TiSi2O6 (Ibam) by HSE06 -> net magnetic moment 0.0 μB per atom
ordered Ba0.1Ca0.9Ir2 (P-3m1) by r2SCAN -> formation energy -0.5 eV per atom
NaLi3Mg4Sb4O16 (I-42d) by HSE06 -> theoretical least direct gap 4.77 eV
Mg3Nb2O8 (Cmce) by r2SCAN -> shear modulus 61 GPa, Young's modulus 154 GPa
HgMo2Te4 (P-3m1) by r2SCAN+rVV10 -> volume 26 Å³ per atom
Li2CuPO4 (P3_221) by HSE06 -> net magnetic moment 0.0 μB per atom
Sc6PbB10Bi (P3m1) by r2SCAN+rVV10 -> mean surface energy of the equilibrium shape 0.73 J/m², share of the equilibrium shape on its main form of face 77 %, flatness of the equilibrium shape 7.22, elongation of the equilibrium shape 1, sphericity of the equilibrium shape 0.53, formation energy of a 5 nm particle -0.647 eV per atom
Ca15Sn16RuO48 (R3) by B3LYP -> largest atomic moment 2.70 μB, magnetisation 0.04 T
RhCuAl2 (Cmme), (221) surface by r2SCAN -> surface energy 1.9 J/m²
γ-titanium aluminide by r2SCAN -> volume 16 Å³ per atom
Ca9CdO10 (C2/m) by G0W0 from r2SCAN, before the exciton -> theoretical band gap by G0W0, before the exciton 5.71 eV
K2MgSiTe4 (I-42m) by r2SCAN -> volume 33 Å³ per atom
LuAP (LuAlO3) (P6_3/mmc) by r2SCAN -> theoretical least direct gap 4.56 eV
CoTe3 (Pnnm), (001) surface, no spin by r2SCAN+rVV10 -> surface energy 0.5 J/m²
Fe2Pt (I4/mmm), (101) surface by r2SCAN -> surface energy 2.0 J/m²
SnSbTe3 (P2_1/m), (001) surface by r2SCAN+rVV10 -> work function 5.0 eV
ditantalum nitride (Ta2N) (P-3m1), no spin by r2SCAN -> density 15.58 g/cm³, cohesive energy 7.81 eV/atom, states at Fermi level 0.374 per eV per atom [measured: Ta2N (P63/mmc): cohesive energy = 7.98 eV per atom (atomization enthalpy at 298 K, thermochemical cycle); Ta2N (hexagonal): density = 15.86 g/cm³]
RbAc5P4Te2 (P-3m1), (0001) surface by r2SCAN -> ionization potential 1.9 eV
Mn5Ga2Al (I4/mmm), (114) surface by RPBE -> adsorption energy of H by RPBE -0.61 eV, adsorption energy of N by RPBE -0.89 eV, adsorption energy of H less that of N by RPBE 0.28 eV
La2Cu2Te (R-3m) by r2SCAN -> volume 26 Å³ per atom
K2MnAs2O7 (P-42_1m) by r2SCAN+U -> net magnetic moment 0.0 μB per atom
Hf3WC4 (P6_3/mmc) by r2SCAN -> bulk modulus 282 GPa
Ag2GaAlO4 (P-3m1), (10-10) surface, slab: large by the study of adsorption in HSE06 (starting from r2SCAN's structures) -> adsorption energy of CO by HSE06 -0.37 eV
GeTaSe2 (P-6m2) by r2SCAN+rVV10 -> density 7.84 g/cm³, energy above competing phases 208 meV/atom, cohesive energy 4.95 eV/atom, states at Fermi level 0.49 per eV per atom
NaHf2N3 (P-3m1) by r2SCAN -> formation energy -1.7 eV per atom
TiRuO3 (R-3), O-site N by the study of a defect (r2SCAN+rVV10, against HSE06's band edges) -> defect's formation energy in mid-gap, under the growth that favours it 1.84 eV
vanadia (V2O5) (C2) by r2SCAN -> electron self-trapping energy 0.14 eV, depth of the self-trapped electron's level 0.65 eV
Sr3Co8Si4 (I4/mmm) by r2SCAN -> formation energy -0.3 eV per atom
Zr7WN8 (Fm-3m) by r2SCAN -> shear modulus 157 GPa, Young's modulus 395 GPa
Zr2As2O9 (Cmcm) by r2SCAN -> net magnetic moment 0.0 μB per atom
Mn3Ir7Si6 (R-3m) by r2SCAN -> shear modulus 81 GPa, Young's modulus 214 GPa
Pt4Cu (I4/m), (100) surface by r2SCAN -> surface energy 2.0 J/m²